Simulation summary

According to DFT (r2SCAN), Ti2CoAl (I4/mmm) has a field gradient Vzz (Co) of 0.81 ×10²¹ V/m², a field gradient's asymmetry (Co) of 0.00, a quadrupole coupling size (Co) of 8.23 MHz, a highest NQR line (Co) of 1.76 MHz and a field gradient Vzz (Al) of -0.02 ×10²¹ V/m².
According to DFT (r2SCAN), Y6C2SeS3 (C2/m) has a field gradient Vzz (C) of 0.26 ×10²¹ V/m², a field gradient's asymmetry (C) of 0.93, a field gradient Vzz (Se) of 2.55 ×10²¹ V/m² and a field gradient's asymmetry (Se) of 0.35.
According to DFT (r2SCAN), Zr3Pd2N (Cmmm) has a field gradient Vzz (N) of 1.45 ×10²¹ V/m², a field gradient's asymmetry (N) of 0.76, a quadrupole coupling size (N) of 0.715 MHz and a highest NQR line (N) of 0.671 MHz.
At the r²SCAN+U level, CrTiTaO6 (P42nm) shows a field gradient Vzz (Cr) of 0.44 ×10²¹ V/m², a field gradient's asymmetry (Cr) of 0.49, a quadrupole coupling size (Cr) of 1.58 MHz, a highest NQR line (Cr) of 0.821 MHz, a field gradient Vzz (Ti) of -1.63 ×10²¹ V/m² and a field gradient's asymmetry (Ti) of 0.79.
According to DFT (r2SCAN), Y3Fe2Ge3 (Cmcm) has a field gradient Vzz (Fe) of 1.64 ×10²¹ V/m² and a field gradient's asymmetry (Fe) of 0.58.
At the DFT (r2SCAN) level, Pt6AlSn (P4/mmm) shows a field gradient Vzz (Al) of -0.33 ×10²¹ V/m², a field gradient's asymmetry (Al) of 0.00, a quadrupole coupling size (Al) of 1.19 MHz, a highest NQR line (Al) of 0.356 MHz, a field gradient Vzz (Sn) of 3.14 ×10²¹ V/m² and a field gradient's asymmetry (Sn) of 0.00.
According to r²SCAN+rVV10, BaAg2GeTeSe3 (P1) has a field gradient Vzz (Ba) of -2.84 ×10²¹ V/m², a field gradient's asymmetry (Ba) of 0.54, a quadrupole coupling size (Ba) of 16.2 MHz, a highest NQR line (Ba) of 8.48 MHz, a field gradient Vzz (Ge) of 1.31 ×10²¹ V/m² and a field gradient's asymmetry (Ge) of 0.77.
According to r²SCAN+rVV10, K2AgI3 (Pnma) has a field gradient Vzz (Ag) of -0.60 ×10²¹ V/m² and a field gradient's asymmetry (Ag) of 0.87.
At the r²SCAN+U+rVV10 level, NaTl2VCl6 (C2/m) shows a field gradient Vzz (Na) of -0.49 ×10²¹ V/m², a field gradient's asymmetry (Na) of 0.01, a quadrupole coupling size (Na) of 1.24 MHz, a highest NQR line (Na) of 0.622 MHz, a field gradient Vzz (Tl) of 0.69 ×10²¹ V/m² and a field gradient's asymmetry (Tl) of 0.56.
At the DFT (r2SCAN) level, MnCoAl5 (P4/mmm) shows a field gradient Vzz (Mn) of -0.93 ×10²¹ V/m², a field gradient's asymmetry (Mn) of 0.00, a quadrupole coupling size (Mn) of 7.42 MHz, a highest NQR line (Mn) of 2.23 MHz, a field gradient Vzz (Co) of 3.23 ×10²¹ V/m² and a field gradient's asymmetry (Co) of 0.00.
According to r²SCAN+rVV10, Y4CCl6 (Pbam) has a field gradient Vzz (C) of -0.15 ×10²¹ V/m² and a field gradient's asymmetry (C) of 0.13.
At the DFT (r2SCAN) level, Sr2Al7 (P-3m1) shows a field gradient Vzz (Sr) of 1.53 ×10²¹ V/m², a field gradient's asymmetry (Sr) of 0.00, a quadrupole coupling size (Sr) of 11.3 MHz and a highest NQR line (Sr) of 1.88 MHz.
According to DFT (r2SCAN), Ba2In2Sn (C2/m) has a field gradient Vzz (Sn) of -9.31 ×10²¹ V/m² and a field gradient's asymmetry (Sn) of 0.21.
At the DFT (r2SCAN) level, Pd3BiTe (P2/m) shows a field gradient Vzz (Bi) of -29.0 ×10²¹ V/m², a field gradient's asymmetry (Bi) of 0.48, a quadrupole coupling size (Bi) of 296 MHz, a highest NQR line (Bi) of 48.4 MHz, a field gradient Vzz (Te) of 16.1 ×10²¹ V/m² and a field gradient's asymmetry (Te) of 0.74.
At the DFT (r2SCAN) level, CaRu(PO4)2 (C2/m) shows a field gradient Vzz (Ca) of -4.06 ×10²¹ V/m², a field gradient's asymmetry (Ca) of 0.77, a quadrupole coupling size (Ca) of 4.00 MHz, a highest NQR line (Ca) of 0.803 MHz, a field gradient Vzz (Ru) of -17.1 ×10²¹ V/m² and a field gradient's asymmetry (Ru) of 0.78.
According to DFT (r2SCAN), BaGa12O19 (P63mc) has a field gradient Vzz (Ba) of -3.23 ×10²¹ V/m², a field gradient's asymmetry (Ba) of 0.00, a quadrupole coupling size (Ba) of 18.4 MHz and a highest NQR line (Ba) of 9.21 MHz.